{"compound": "monoclinic Sr3Pt2Ga4 intermetallic", "space_group": "No. 12", "method": "r²SCAN", "second-order elastic constant C46 [GPa]": -7.0}
{"compound": "Sr2GeS4", "space_group": "Ama2", "method": "r²SCAN+rVV10", "second-order elastic constant C11 [GPa]": 64.0, "second-order elastic constant C12 [GPa]": 23.1, "second-order elastic constant C13 [GPa]": 34.7, "second-order elastic constant C22 [GPa]": 58.0, "second-order elastic constant C23 [GPa]": 21.2, "second-order elastic constant C33 [GPa]": 86.3}
{"compound": "C20H12Cl4N2O2", "space_group": "P-1", "method": "r²SCAN+rVV10", "second-order elastic constant C44 [GPa]": 10.0, "second-order elastic constant C55 [GPa]": 14.0, "second-order elastic constant C66 [GPa]": 5.5, "second-order elastic constant C14 [GPa]": -0.5, "second-order elastic constant C15 [GPa]": -1.9, "second-order elastic constant C16 [GPa]": 0.1}
{"compound": "monoclinic Nb2Nd4Na2K2O13", "space_group": "No. 15", "method": "r²SCAN", "second-order elastic constant C44 [GPa]": 42.1, "second-order elastic constant C55 [GPa]": 45.9, "second-order elastic constant C66 [GPa]": 35.9, "second-order elastic constant C15 [GPa]": -10.5, "second-order elastic constant C25 [GPa]": 3.5, "second-order elastic constant C35 [GPa]": -21.7}
{"compound": "Ti2VTe4", "space_group": "C2/m", "method": "r²SCAN+rVV10", "second-order elastic constant C44 [GPa]": 42.8, "second-order elastic constant C55 [GPa]": 34.2, "second-order elastic constant C66 [GPa]": 40.2, "second-order elastic constant C15 [GPa]": -13.0, "second-order elastic constant C25 [GPa]": 6.6, "second-order elastic constant C35 [GPa]": 5.5}
{"compound": "orthorhombic magnesium tantalum nitride MgTa2N4", "space_group": "No. 63", "method": "r²SCAN", "second-order elastic constant C44 [GPa]": 130, "second-order elastic constant C55 [GPa]": 62.8, "second-order elastic constant C66 [GPa]": 30.7}
{"compound": "orthorhombic La2CuSn4 intermetallic", "space_group": "No. 38", "method": "r²SCAN", "second-order elastic constant C44 [GPa]": 41.3, "second-order elastic constant C55 [GPa]": 46.3, "second-order elastic constant C66 [GPa]": 47.1}
{"compound": "trigonal Y2Cu6Ga intermetallic", "space_group": "No. 164", "method": "r²SCAN", "second-order elastic constant C11 [GPa]": 146, "second-order elastic constant C12 [GPa]": 71.4, "second-order elastic constant C13 [GPa]": 92.3, "second-order elastic constant C33 [GPa]": 151, "second-order elastic constant C44 [GPa]": 37.1, "second-order elastic constant C14 [GPa]": 22.9}
{"compound": "monoclinic calcium nickel germanide Ca3Ni2Ge4", "space_group": "No. 12", "method": "r²SCAN", "second-order elastic constant C46 [GPa]": -7.9}
{"compound": "triclinic C23H18Ag2N12", "space_group": "No. 1", "method": "r²SCAN+rVV10", "second-order elastic constant C44 [GPa]": 3.4, "second-order elastic constant C55 [GPa]": 5.6, "second-order elastic constant C66 [GPa]": 5.9, "second-order elastic constant C14 [GPa]": -0.7, "second-order elastic constant C15 [GPa]": 3.6, "second-order elastic constant C16 [GPa]": -0.6}
{"compound": "triclinic C26H28CoN4O12", "space_group": "No. 2", "method": "r²SCAN+rVV10", "second-order elastic constant C44 [GPa]": 14.1, "second-order elastic constant C55 [GPa]": 9.7, "second-order elastic constant C66 [GPa]": 21.0, "second-order elastic constant C14 [GPa]": 7.0, "second-order elastic constant C15 [GPa]": -1.5, "second-order elastic constant C16 [GPa]": -6.5}
{"compound": "monoclinic indium niobium oxide InNb3O9", "space_group": "No. 4", "method": "r²SCAN", "second-order elastic constant C46 [GPa]": 10.0}
{"compound": "RbSbS2", "space_group": "P-1", "method": "r²SCAN+rVV10", "second-order elastic constant C11 [GPa]": 33.5, "second-order elastic constant C12 [GPa]": 13.4, "second-order elastic constant C13 [GPa]": 11.3, "second-order elastic constant C22 [GPa]": 37.5, "second-order elastic constant C23 [GPa]": 9.2, "second-order elastic constant C33 [GPa]": 59.7}
{"compound": "BiCu6O8", "space_group": "Fm-3m", "method": "r²SCAN", "second-order elastic constant C11 [GPa]": 193, "second-order elastic constant C12 [GPa]": 112, "second-order elastic constant C44 [GPa]": 44.6}
{"compound": "monoclinic hafnium phosphide Hf5P6", "space_group": "No. 12", "method": "r²SCAN", "second-order elastic constant C46 [GPa]": 28.8}
{"compound": "tetragonal Sr4Pd intermetallic", "space_group": "No. 139", "method": "r²SCAN+rVV10", "second-order elastic constant C11 [GPa]": 37.4, "second-order elastic constant C12 [GPa]": 11.2, "second-order elastic constant C13 [GPa]": 8.4, "second-order elastic constant C33 [GPa]": 23.1, "second-order elastic constant C44 [GPa]": 10.0, "second-order elastic constant C66 [GPa]": 11.5}
{"compound": "Bi2MnPd3O8", "space_group": "P-1", "method": "r²SCAN+U", "second-order elastic constant C44 [GPa]": 65.8, "second-order elastic constant C55 [GPa]": 58.8, "second-order elastic constant C66 [GPa]": 43.7, "second-order elastic constant C14 [GPa]": 14.5, "second-order elastic constant C15 [GPa]": -11.9, "second-order elastic constant C16 [GPa]": -0.8}
{"compound": "orthorhombic Ti2NbMo intermetallic", "space_group": "No. 63", "method": "r²SCAN", "second-order elastic constant C11 [GPa]": 212, "second-order elastic constant C12 [GPa]": 121, "second-order elastic constant C13 [GPa]": 105, "second-order elastic constant C22 [GPa]": 223, "second-order elastic constant C23 [GPa]": 132, "second-order elastic constant C33 [GPa]": 242}
{"compound": "MgAl4", "space_group": "Immm", "method": "r²SCAN", "second-order elastic constant C11 [GPa]": 124, "second-order elastic constant C12 [GPa]": 62.0, "second-order elastic constant C13 [GPa]": 41.0, "second-order elastic constant C22 [GPa]": 121, "second-order elastic constant C23 [GPa]": 54.8, "second-order elastic constant C33 [GPa]": 111}
{"compound": "tetragonal ScBaTe2F", "space_group": "No. 123", "method": "r²SCAN+rVV10", "second-order elastic constant C11 [GPa]": 112, "second-order elastic constant C12 [GPa]": 30.8, "second-order elastic constant C13 [GPa]": 20.8, "second-order elastic constant C33 [GPa]": 135, "second-order elastic constant C44 [GPa]": 27.8, "second-order elastic constant C66 [GPa]": 27.3}
{"compound": "tetragonal HfPt9Ga2 intermetallic", "space_group": "No. 123", "method": "r²SCAN", "second-order elastic constant C11 [GPa]": 327, "second-order elastic constant C12 [GPa]": 196, "second-order elastic constant C13 [GPa]": 196, "second-order elastic constant C33 [GPa]": 327, "second-order elastic constant C44 [GPa]": 96.2, "second-order elastic constant C66 [GPa]": 100}
{"compound": "triclinic C16H10N4", "space_group": "No. 2", "method": "r²SCAN+rVV10", "second-order elastic constant C45 [GPa]": 9.4, "second-order elastic constant C46 [GPa]": -2.9, "second-order elastic constant C56 [GPa]": -1.5}
{"compound": "C2H9CoNO7P2", "space_group": "P-1", "method": "r²SCAN+U+rVV10", "second-order elastic constant C11 [GPa]": 118, "second-order elastic constant C12 [GPa]": 29.3, "second-order elastic constant C13 [GPa]": 25.2, "second-order elastic constant C22 [GPa]": 104, "second-order elastic constant C23 [GPa]": 13.6, "second-order elastic constant C33 [GPa]": 59.7}
{"compound": "tetragonal cobalt platinum silicide CoPtSi4", "space_group": "No. 123", "method": "r²SCAN", "second-order elastic constant C11 [GPa]": 268, "second-order elastic constant C12 [GPa]": 99.8, "second-order elastic constant C13 [GPa]": 158, "second-order elastic constant C33 [GPa]": 254, "second-order elastic constant C44 [GPa]": 79.4, "second-order elastic constant C66 [GPa]": 35.5}
{"compound": "monoclinic La8CuAl2 intermetallic", "space_group": "No. 12", "method": "r²SCAN", "second-order elastic constant C46 [GPa]": 2.1}
{"compound": "monoclinic TiAs2O7", "space_group": "No. 14", "method": "r²SCAN", "second-order elastic constant C46 [GPa]": 9.6}
{"compound": "tetragonal lanthanum rhodium zinc germanide La2Rh4ZnGe3", "space_group": "No. 115", "method": "r²SCAN", "second-order elastic constant C11 [GPa]": 169, "second-order elastic constant C12 [GPa]": 118, "second-order elastic constant C13 [GPa]": 121, "second-order elastic constant C33 [GPa]": 172, "second-order elastic constant C44 [GPa]": 46.0, "second-order elastic constant C66 [GPa]": 36.1}
{"compound": "C15b SnCu4Mg", "method": "r²SCAN", "second-order elastic constant C11 [GPa]": 192, "second-order elastic constant C12 [GPa]": 78.8, "second-order elastic constant C44 [GPa]": 70.6}
{"compound": "monoclinic nickel platinum telluride Ni2PtTe6", "space_group": "No. 12", "method": "r²SCAN+rVV10", "second-order elastic constant C46 [GPa]": 7.9}
{"compound": "monoclinic BaAs2F8", "space_group": "No. 12", "method": "r²SCAN+rVV10", "second-order elastic constant C44 [GPa]": 7.2, "second-order elastic constant C55 [GPa]": 16.6, "second-order elastic constant C66 [GPa]": 11.3, "second-order elastic constant C15 [GPa]": 2.7, "second-order elastic constant C25 [GPa]": -8.4, "second-order elastic constant C35 [GPa]": 4.5}
{"compound": "Sr2ZnAl2", "space_group": "C2/m", "method": "r²SCAN", "second-order elastic constant C11 [GPa]": 59.9, "second-order elastic constant C12 [GPa]": 25.6, "second-order elastic constant C13 [GPa]": 17.3, "second-order elastic constant C22 [GPa]": 66.5, "second-order elastic constant C23 [GPa]": 20.5, "second-order elastic constant C33 [GPa]": 74.9}
{"compound": "Ti4TaIr5", "space_group": "P4/mmm", "method": "r²SCAN", "second-order elastic constant C11 [GPa]": 439, "second-order elastic constant C12 [GPa]": 132, "second-order elastic constant C13 [GPa]": 192, "second-order elastic constant C33 [GPa]": 394, "second-order elastic constant C44 [GPa]": 91.8, "second-order elastic constant C66 [GPa]": 67.8}